First-principles data

Calculations on F in an interstitial site of the (112) symmetric tilt grain boundary about [1-10] in C11b WSi2 (1 solute atom per 0.82 nm²) with RPBE (remark: not checked against measurements) yield an E_seg,min (bulk interstitial reference in WSi2, negative = bound) of -3.16 eV.